DFT results

compound	symmetry	case	theory	remark	result
Ti	P6_3/mmc	Pd replacing Ti at the peak of the γ-surface path for a 1/3[-12-10] displacement on (10-10)	r2SCAN	not checked against measurements; this method probably overstates the magnetism	segregation energy (on the site nearest the fault plane, negative if bound) -0.153 eV; segregation energy (on the lowest site near the fault, negative if bound) -0.344 eV
Cu	Fm-3m	Rh on Cu's site at the top of the slip by 1/2[1-10] on (110)	RPBE on r2SCAN geometries	not checked against measurements	segregation energy (on the site nearest the fault plane, negative if bound) 0.192 eV; segregation energy (on the lowest site near the fault, negative if bound) 0.006 eV
GaN	P63mc	B on Ga's site at the inversion domain boundary of the type IDB* on (10-10), charge 0	r2SCAN	not checked against measurements	segregation energy (on the site nearest the fault plane, negative if bound) -0.182 eV
AlAs	F-43m	interstitial H at the intrinsic stacking fault on (111), charge +1	HSE06 on r2SCAN geometries	not checked against measurements	segregation energy (on the lowest site in the fault, negative if bound, from the side of the polar fault on which the guest's energy is lower) -0.045 eV
single Ga-for-Mo substitution in the uppermost atomic plane of Mo(100)	-	-	r2SCAN+rVV10 on rescaled rev-vdW-DF2 geometries	the same calculation in rev-vdW-DF2 missed its lab check on pure metals; reference state: run without spin, though it may be magnetic	segregation energy (from the like site 4.6 Å deep, negative if this site is favored) -1.91 eV
GaAs	F-43m	substitutional Cd on the Ga site at the (111) extrinsic stacking fault, q = -1	HSE06 on r2SCAN geometries (VASP)	not checked against measurements; uncertain by about 0.005 eV from the potential step across the fault	segregation energy (on the site nearest the fault plane, negative if bound, from the side of the polar fault on which the guest's energy is lower) 0.001 eV; segregation energy (on the lowest site near the fault, negative if bound, from the side of the polar fault on which the guest's energy is lower) -0.024 eV
Au	Fm-3m	substitutional Os on the Au site at the (111) intrinsic stacking fault	r2SCAN	not checked against measurements	segregation energy (on the site nearest the fault plane, negative if bound) 0.117 eV; segregation energy (on the lowest site near the fault, negative if bound) 0.010 eV
Zr	P6_3/mmc	substitutional W solute on the Zr site at the (0001) deformation fault (I2)	PBEsol on r2SCAN geometries	not checked against measurements; a lower structure may be missing	segregation energy (on the site nearest the fault plane, negative if bound) -0.146 eV; segregation energy (on the lowest site near the fault, negative if bound) -0.180 eV